HSE06 gives Bi on Hf's site in monoclinic HfO2 (P21/c) a nearest-neighbour Bi–O distance, charge state +1 of 2.05 Å, a distance of the Bi atom from the lattice site, charge +1 of 0.04 Å, a nearest-neighbour Bi–O distance, charge state -1 of 2.15 Å and a distance of the Bi atom from the lattice site, charge -1 of 0.08 Å.